Simulation summary

With HSE06, we obtain for the (100) surface of sodium indium tungsten oxide (NaInW2O8) (No. 13) (outermost layer a half-occupied layer of Na, subsurface O, from the bulk band edges) an electron affinity of 0.86 eV. Calculations on titanium gallium oxide (Ti3Ga2O) (No. 213) with r2SCAN yield a nearest neighbours (Ti–O) of 2.13 Å and a nearest neighbours (Ga–Ga) of 2.53 Å. With r2SCAN+rVV10, we obtain for a self-trapped hole polaron in gallium aluminum antimonide (GaAlSb2) (No. 160) (remark: no self-trapped carrier was found) a trapping energy of 0.00 eV. With r2SCAN, we obtain for the (015) surface of intermetallic Fe3Ni2 (No. 71) (outermost layer Fe3Ni2, subsurface Fe3Ni2) a surface energy of 2.21 J/m².